Compound & Symmetry & Case & Functional & Remark & DOS within ~0.4 eV of E$_F$ [states/eV per atom] \\
\hline
MgSc$_2$Sn & P4/mmm, tetragonal & neutral $\mathrm{Sc_{Sn}}$, 32-atom cell & PBEsol & - & 1.040 \\
VNi$_2$Si$_3$ & R3m, rhombohedral & neutral $\mathrm{Si_{Ni}}$ (next to 5 Si and 3 V), 24-atom cell & PBEsol & - & 0.569 \\
Ca$_3$Cu$_3$Zn$_8$ & C2/m, monoclinic & $\mathrm{Ni_{Zn}}$ (5-fold site), 1 in 16 & r²SCAN & - & 0.413 \\
Al$_8$Ge & I4/mmm, tetragonal & $\mathrm{Zn_{Al}}$ (next to 11 Al and 1 Ge), 1 in 24 & PBEsol+D3(BJ) & - & 0.434 \\
ZrSn$_3$S$_6$Te$_2$ & Cm, monoclinic & - & LDA & - & 0.217 \\
Ta2Pt9Al & P4/mmm & - & r²SCAN & - & 0.594 \\
Ag2CuAl & P2/m & neutral C interstitial, 32-atom cell & HSE03 & - & 0.234 \\
Ru$_2$NiB$_2$ & P4/mbm, tetragonal & $\mathrm{Pt_{Ni}}$, 1 in 8 & r²SCAN & - & 0.620 \\
TaRu$_3$ & P6$_3$/mmc, hexagonal & - & optB88-vdW & - & 1.153 \\
HfZr4TiN6 & P4mm & Se substituting for N (site 6 of 6), 1 in 24 & LDA & - & 0.363 \\
Ba3Sc2BiO9 & P-3m1 & Sr substituting for Ba (site 2 of 2), 1 in 6 & HSE06 & doubtful & 0.466 \\
Sc2CuGa2 & P4/mbm & neutral Cu vacancy, 30-atom cell & r2SCAN+SOC & - & 0.594 \\